Simulation summary

r²SCAN predicts that MgTiNi2H6 (Amm2, orthorhombic) has an E_AFM − E_FM at the same geometry of 2.5 meV per magnetic atom, a Δ(E_↑↓ − E_↑↑) per 1% increase in cell volume of -0.02 meV per magnetic atom, a ratio of magnetic moment magnitudes, parallel to antiparallel spin order of 0.91 and a volume change on going from antiparallel to parallel spin order of -0.01 %.
r²SCAN gives ScMnCo2Ge2 (Pmn2_1, orthorhombic) an E_AFM − E_FM at the same geometry of -22.7 meV per magnetic atom, a Δ(E_↑↓ − E_↑↑) per 1% increase in cell volume of -4.35 meV per magnetic atom, a volume change on going from antiparallel to parallel spin order of -2.00 % and a ratio of magnetic moment magnitudes, parallel to antiparallel spin order of 0.82.
r²SCAN+U predicts that NiPdPt2O6 (Cmmm, orthorhombic) has an E_AFM − E_FM at the same geometry of -4.1 meV per magnetic atom, a Δ(E_↑↓ − E_↑↑) per 1% increase in cell volume of -0.01 meV per magnetic atom, a ratio of magnetic moment magnitudes, parallel to antiparallel spin order of 1.01 and a volume change on going from antiparallel to parallel spin order of 0.00 %.
GGA-PBE predicts that Fe3Sb (P6_3/mmc, hexagonal) has an E_AFM − E_FM at the same geometry of 25.5 meV per magnetic atom, a Δ(E_↑↓ − E_↑↑) per 1% increase in cell volume of 0.56 meV per magnetic atom, a volume change on going from antiparallel to parallel spin order of 0.42 % and a ratio of magnetic moment magnitudes, parallel to antiparallel spin order of 1.02.
r²SCAN+U gives MnTcO3 (R3c, rhombohedral) an E_AFM − E_FM at the same geometry of -182.1 meV per magnetic atom, a Δ(E_↑↓ − E_↑↑) per 1% increase in cell volume of 7.89 meV per magnetic atom, a volume change on going from antiparallel to parallel spin order of 2.10 % and a ratio of magnetic moment magnitudes, parallel to antiparallel spin order of 1.05.
r²SCAN+rVV10 predicts that alpha-FeF3 has an E_AFM − E_FM at the same geometry of -187.7 meV per magnetic atom, a Δ(E_↑↓ − E_↑↑) per 1% increase in cell volume of -1.31 meV per magnetic atom, a volume change on going from antiparallel to parallel spin order of -1.38 %, a ratio of magnetic moment magnitudes, parallel to antiparallel spin order of 1.02, a −Δ(E_FM − E_AFM)/(E_FM − E_AFM) for a 1% volume increase of -0.7 % and an energy of the ferromagnetic state relative to the antiferromagnetic state at the same geometry of 188 meV per magnetic atom.
r²SCAN predicts that Co2TiSi (Fm-3m, cubic) has an E_AFM − E_FM at the same geometry of 154.2 meV per magnetic atom, a Δ(E_↑↓ − E_↑↑) per 1% increase in cell volume of 0.07 meV per magnetic atom, a volume change on going from antiparallel to parallel spin order of 0.02 % and a ratio of magnetic moment magnitudes, parallel to antiparallel spin order of 1.13.
r²SCAN gives Fe2Co2Ga (R-3m, rhombohedral) an E_AFM − E_FM at the same geometry of 169.0 meV per magnetic atom, a Δ(E_↑↓ − E_↑↑) per 1% increase in cell volume of -1.91 meV per magnetic atom, a volume change on going from antiparallel to parallel spin order of -1.24 % and a ratio of magnetic moment magnitudes, parallel to antiparallel spin order of 1.00.
r²SCAN+rVV10 predicts that VOBr (Pmmn) has an E_AFM − E_FM at the same geometry of -16.6 meV per magnetic atom, a Δ(E_↑↓ − E_↑↑) per 1% increase in cell volume of 0.44 meV per magnetic atom, a volume change on going from antiparallel to parallel spin order of 0.39 %, a ratio of magnetic moment magnitudes, parallel to antiparallel spin order of 1.02, a magnitude of the shift in the ferromagnetic stabilization energy relative to antiparallel order for a 1% larger cell volume of 0.44 meV per magnetic atom and an absolute volumetric strain at which the two magnetic states would have equal energy of 31.5 %.
r²SCAN+rVV10 gives Cs2CoMnF6 (I4/mmm, tetragonal) an E_AFM − E_FM at the same geometry of -62.4 meV per magnetic atom, a Δ(E_↑↓ − E_↑↑) per 1% increase in cell volume of 2.21 meV per magnetic atom, a volume change on going from antiparallel to parallel spin order of 0.61 % and a ratio of magnetic moment magnitudes, parallel to antiparallel spin order of 1.01.
r²SCAN predicts that FeIrAs4 (P2/m, monoclinic) has an E_AFM − E_FM at the same geometry of -0.5 meV per magnetic atom, a Δ(E_↑↓ − E_↑↑) per 1% increase in cell volume of -1.09 meV per magnetic atom, a ratio of magnetic moment magnitudes, parallel to antiparallel spin order of 0.92 and a volume change on going from antiparallel to parallel spin order of -0.12 %.